Calculated properties

tetragonal ordered Mg$_{0.75}$Zn$_{0.25}$Se (I$\bar{4}$2m); GGA-PBEsol; average electron effective mass 0.16 m0
tetragonal Ir$_{3}$PtGa$_{4}$ (P4/mmm); GGA-PBEsol; density of states N(E) averaged over approximately E$_{F}$ ± 0.4 eV 0.260 states/eV per atom
Ti5VRh6 (Immm), (001) surface, 6.0 Å film; r²SCAN; work function 4.39 eV
rhombohedral Ti$_{3}$Ta$_{2}$Al$_{2}$C$_{3}$ (R3m), point defect $\mathrm{Hg_{Al}}$ (next to 6 Al, 3 Ta and 3 Ti), 1/8 substitution; GGA-PBEsol; density of states N(E) averaged over approximately E$_{F}$ ± 0.4 eV 0.355 states/eV per atom
monoclinic Y$_{4}$Ni$_{2}$Ru$_{2}$Ga (Cm); r²SCAN; volume 20.0 A^3/atom
trigonal Hg$_{2}$Zn$_{2}$SeTe$_{3}$ (P3m1), point defect $\mathrm{V_{Hg}}$ (q = 0) (next to 1 Se and 3 Te), 32 atoms per supercell, pure elements as reference; HSE (remark: doubtful: it includes the strain energy of another functional's geometry); defect formation energy 1.97 eV
trigonal In$_{2}$Ga$_{2}$AsSb$_{3}$ (P3m1), point defect $\mathrm{Te_{As}}$, 1/4 substitution; optB86b-vdW (remark: doubtful); net spin magnetisation per cell 0.002 μB; maximum site-projected spin moment 0.000 μB
tetragonal Ti$_{4}$TaN$_{4}$ (I4/m), point defect $\mathrm{W_{Ti}}$, 1/16 substitution; r2SCAN+D3(BJ)-ATM; density of states N(E) averaged over approximately E$_{F}$ ± 0.4 eV 0.377 states/eV per atom